With B3LYP-D4/C-PCM with no outer waters, we obtain for aqueous [GaF6]³⁻ (octahedral, singlet) a Ga–F bond length of 1.945 Å.